Calculated properties

| compound | space group | system | method | remark | result |
|---|---|---|---|---|---|
| Rb2PdP2 | Cmcm | (100) surface, 13.0 Å film | vdW-DF-C09 | - | ionization potential 2.02 eV |
| TiMo2NbTe4Se4 | No. 6 | - | HSE06 | - | calculated band gap 0.00 eV |
| LiSc2BiO6 | No. 146 | - | r²SCAN+D3(BJ) | - | mean electronic relative permittivity 4.538; long-wavelength refractive index (mean over directions) 2.130 |
| Hf6MnSn2 | No. 189 | - | BLYP | - | density of states within about 0.4 eV of the Fermi level 0.930 states/eV per atom |
| D019 Co3Pt | - | - | PBEsol+DMFT | - | largest lasting moment of a d shell in the paramagnet 0.982 μB; largest instantaneous moment of a d shell 1.696 μB |
| Ni2ZnAl2 | P4/mbm | - | HSE06 | - | energy of formation -0.52 eV per atom |
| In3Ga3Al2Sb8 | No. 8 | substitutional Pb impurity at the Ga site (site 1 of 3), substituted fraction x = 1/9 | r²SCAN+rVV10+SOC | doubtful: it includes the strain energy of another functional's geometry | substitution energy 0.99 eV |
| Sn3S5Se | No. 157 | - | SevenNet-l3i5+D3(BJ) (machine-learned potential) | - | lowest optical phonon at the zone centre (negative if imaginary) 60.10 cm⁻¹ |
| Cu2CrS4 | No. 111 | - | HISS | - | calculated band gap 1.38 eV |
| V2CrS6 | No. 2 | - | PBEsol+DMFT | - | largest lasting moment of a d shell in the paramagnet 2.142 μB; largest instantaneous moment of a d shell 2.689 μB |
| 1T-zirconium ditelluride | - | substitutional Y impurity at the Zr site, substituted fraction x = 1/9 | LDA | doubtful: it includes the strain energy of another functional's geometry | substitution energy -0.59 eV |
| Pd2Au | No. 15 | - | PBEsol | - | volume 15.4 Å³ per atom |
| stannite-type Cu2CdSnTe4 | - | substitutional Mn impurity at the Cd site, substituted fraction x = 1/4 | r2SCAN | - | lattice constant a 6.239 Å; lattice constant c 12.34 Å; mean distance from the doped site to its 4 nearest neighbours 2.751 Å; change in volume per atom -0.729 % |
| Sc5Ir4Ga | No. 123 | - | PBEsol | - | lowest optical phonon at the zone centre (negative if imaginary) 56.08 cm⁻¹ |
| MnCoB2 | Pmc21 | neutral Mn-on-Co antisite, 32-atom cell, from the pure elements | BEEF-vdW | doubtful: it includes the strain energy of another functional's geometry | defect formation energy -0.44 eV |
| Y2Sc2CSb2 | I4/mmm | Ge substituting for Sb, 1 in 10 | PBEsol | - | density of states within about 0.4 eV of the Fermi level 0.693 states/eV per atom |